{"compound": "Si–Mg–O–N glass (34.2 at.% Si, 9.6 at.% Mg, 12.4 at.% O and 43.8 at.% N)", "method": "r2SCAN+rVV10", "remark": "a learned potential made the glass", "mean Born charge of Mg [e]": 2.15, "mean Born charge of N [e]": -2.38, "mean Born charge of O [e]": -2.04, "mean Born charge of Si [e]": 3.18}
{"compound": "amorphous Si57B31Al12 oxynitride with 15% N", "method": "r2SCAN+rVV10", "remark": "a learned potential made the glass", "mean Born charge of Al [e]": 2.69, "mean Born charge of B [e]": 2.11, "mean Born charge of N [e]": -1.89, "mean Born charge of O [e]": -1.66, "mean Born charge of Si [e]": 3.23}
{"compound": "Si₇Sb₃₂Te₆₁ glass", "method": "r2SCAN+rVV10", "remark": "a learned potential made the glass", "mean Born charge of Sb [e]": 3.36, "mean Born charge of Si [e]": 2.17, "mean Born charge of Te [e]": -2.01}
{"compound": "amorphous Si59Li30B11 oxide", "method": "r2SCAN+rVV10", "remark": "a learned potential made the glass", "mean Born charge of B [e]": 2.18, "mean Born charge of Li [e]": 1.06, "mean Born charge of O [e]": -1.63, "mean Born charge of Si [e]": 3.19}
{"compound": "Sn–Zn–Si–In–O glass (16.7 at.% Sn, 11.4 at.% Zn, 5.3 at.% Si, 4.5 at.% In and 62.1 at.% O)", "method": "r2SCAN+rVV10", "remark": "a learned potential made the glass", "mean Born charge of In [e]": 3.34, "mean Born charge of O [e]": -1.99, "mean Born charge of Si [e]": 3.29, "mean Born charge of Sn [e]": 3.98, "mean Born charge of Zn [e]": 2.18}
{"compound": "Ti–W–Nb–O glass (20.1 at.% Ti, 6.7 at.% W, 3.7 at.% Nb and 69.5 at.% O)", "method": "r2SCAN+rVV10", "remark": "a learned potential made the glass", "mean Born charge of Nb [e]": 6.36, "mean Born charge of O [e]": -2.51, "mean Born charge of Ti [e]": 5.38, "mean Born charge of W [e]": 6.37}
{"compound": "amorphous Hf62Sr38 oxynitride with 20% N", "method": "r2SCAN+rVV10", "remark": "a learned potential made the glass", "mean Born charge of Hf [e]": 4.40, "mean Born charge of N [e]": -2.95, "mean Born charge of O [e]": -2.41, "mean Born charge of Sr [e]": 2.59}
{"compound": "Nb–Bi–La–Zn–O glass (16.2 at.% Nb, 8.3 at.% Bi, 5.2 at.% La, 4.8 at.% Zn and 65.5 at.% O)", "method": "r2SCAN+rVV10", "remark": "a learned potential made the glass", "mean Born charge of Bi [e]": 4.41, "mean Born charge of La [e]": 4.49, "mean Born charge of Nb [e]": 5.73, "mean Born charge of O [e]": -2.51, "mean Born charge of Zn [e]": 2.33}
{"compound": "SiSe glass", "method": "r2SCAN+rVV10", "remark": "a learned potential made the glass", "mean Born charge of Se [e]": -1.33, "mean Born charge of Si [e]": 1.33}
{"compound": "Si–Ti–O glass (30.7 at.% Si, 2.7 at.% Ti and 66.7 at.% O)", "method": "r2SCAN+rVV10", "remark": "a learned potential made the glass", "mean Born charge of O [e]": -1.65, "mean Born charge of Si [e]": 3.28, "mean Born charge of Ti [e]": 3.58}
{"compound": "In–Sn–O glass (32.1 at.% In, 6.6 at.% Sn and 61.3 at.% O)", "method": "r2SCAN+rVV10", "remark": "a learned potential made the glass", "mean Born charge of In [e]": 3.29, "mean Born charge of O [e]": -2.16, "mean Born charge of Sn [e]": 4.06}
{"compound": "SnGeSbSe glass (atomic ratio Sn:Ge:Sb:Se = 13:18:6:63)", "method": "r2SCAN+rVV10", "remark": "a learned potential made the glass", "mean Born charge of Ge [e]": 2.50, "mean Born charge of Sb [e]": 3.19, "mean Born charge of Se [e]": -1.62, "mean Born charge of Sn [e]": 2.96}